With r2SCAN+rVV10 with PBEsol's Born charges and ε∞, we obtain for the perovskite compound GdScO3 ((001)-oriented film under -2% biaxial strain, space group P21/m, pseudocubic axes with a ≤ b, single domain, 0 K, constant strain) (remark: not checked against measurements) a large-signal out-of-plane permittivity over ±1 MV/cm of 26.3, a change in out-of-plane polarization from 0 to 1 MV/cm of 2.24 μC/cm² and an ESD (1 MV/cm, field normal to film) of 1.12 J/cm³.

Calculations on perovskite SrTiO3 with 2 Y for Sr and 2 Al for Ti in 8 formula units (one quasi-random cell, stress-free, space group P1, pseudocubic axes a ≤ b ≤ c, single domain at 0 K and fixed strain) with r2SCAN+rVV10 with PBEsol's Born charges and ε∞ (remark: this method missed its lab check; the cell is polar, so this may be a frozen ferroelectric's response; omits the quantum motion that keeps real SrTiO3 non-polar) yield a secant permittivity along a between ±1 MV/cm of 88.2, an electric-field-induced polarisation at 1 MV/cm along the stiffer of the ±a directions of 7.06 μC/cm², a capacitive energy density at an a-axis electric field of 1 MV/cm with the stiffer polarity of 3.22 J/cm³, a P(1 MV/cm) − P(0) along a in the softer sense of 8.38 μC/cm² and an energy-storage density W at E = 1 MV/cm (E ∥ a, softer sense) of 3.99 J/cm³.

With DFT-LDA, we obtain for rutile TiO2 with 2 Ti replaced by Y and 2 O by F in a supercell of 8 formula units (lowest in energy of the configurations sampled, zero-stress P1 structure, undistorted rutile axes a ≤ b, monodomain at 0 K with strain held fixed) (remark: the same calculation in r2SCAN+rVV10 missed its lab check; the rutile cell is partly reconstructed; undoped rutile TiO2 comes out much too soft) a c-axis relative permittivity between −1 and +1 MV/cm of 51.7, an electric polarisation induced by a 1 MV/cm field in the less polarisable sense of the c axis of 4.48 μC/cm², an energy storage density at 1 MV/cm in the stiffer direction along the c axis of 2.23 J/cm³, a polarization change ΔP from 0 to 1 MV/cm along the softer of the ±c directions of 4.49 μC/cm² and a dielectric energy storage density at 1 MV/cm along the more polarizable of the +c and −c directions of 2.23 J/cm³.

With r2SCAN+rVV10 with PBEsol's Born charges and ε∞, we obtain for Ga-doped anatase TiO2 with 2 Ga substituting for Ti and 1 oxygen vacancy per 16 formula units (most stable of the configurations tested, unstressed P2/m structure, axes as in ideal anatase with a ≤ b, single-domain constant-strain values at 0 K) (remark: this method missed its lab check; its symmetry isn't settled) a secant permittivity along b between ±1 MV/cm of 51.3, a field-induced polarization along b at 1 MV/cm of 4.45 μC/cm² and an ESD at 1 MV/cm along b of 2.21 J/cm³.